Formula	Symmetry	Theory	Result
tetragonal B4SbAs2P	P-42m, No. 111	GFN1-xTB (tight binding)	elastic tensor component C44 136.4 GPa; Voigt-Reuss-Hill Poisson ratio ν_VRH 0.190; empirically estimated Vickers hardness 17.25 GPa; longitudinal wave speed c_L in a polycrystal 7.519 km/s; speed of sound (shear waves, polycrystal) 4.651 km/s; Debye temperature from elastic constants 639.9 K
TiTaRu2	P4/mmm	MACE-MPA-0 (machine-learned potential)	elastic tensor component C44 66.97 GPa; Voigt-Reuss-Hill Poisson ratio ν_VRH 0.380; longitudinal wave speed c_L in a polycrystal 5.070 km/s; speed of sound (shear waves, polycrystal) 2.233 km/s; Debye temperature from elastic constants 303.3 K